Computed values

Formula & Space group & Case & Method & Remark & Result \\
\hline
Li2BeCl4 & Pnma & - & r2SCAN & - & shear modulus 16 GPa; Young's modulus (Y) 40 GPa \\
RuNi$_2$Sc$_6$ & I4/mcm & - & r2SCAN & - & H$_2$ mass uptake (step 1) 0.83 % \\
CoZrP & Pnma & - & r2SCAN & - & total magnetic moment per atom 0.00 μB/atom \\
carbon tetrafluoride(31$\bar{2}$) surface & C2/c & - & r²SCAN+rVV10 & - & surface energy 0.10 J m⁻² \\
α-MgLiP(111) surface & - & - & r2SCAN & may be polar & surface energy 0.82 J m⁻² \\
NiRh2S4 & C2/m & - & r2SCAN & - & ΔE$_f$ -0.52 eV atom⁻¹ \\
VTi$_4$N$_4$ & I4/m & - & PBEsol+DMFT at 600 K, paramagnetic & - & equal-time local moment from DMFT 2.052 μ_B; long-time μ$_{loc}$ (DMFT) 0.87 μ_B; band gap of the paramagnetic state from DMFT 0.0 eV \\
TaFeP & Pnma & (210) surface, no spin & r2SCAN & - & surface energy 2.41 J m⁻² \\